harmonic transition-state theory on optB88-vdW//rev-vdW-DF2 gives the reaction Ru(dmbd)* → Ru* + dmbd* on Ru(10-11) (dmbd: 2,3-dimethylbutadiene) (remark: the same calculation in rev-vdW-DF2 missed its lab check on barriers; an earlier saddle may be higher) a log10(kf/s⁻¹) at 200 °C of 7.8, a log10(kf/s⁻¹) at 300 °C of 8.6, a log10(kf/s⁻¹) at 400 °C of 9.2 and a 300 °C reverse rate constant per site at unit coverages, log10(k/s⁻¹) of 7.6.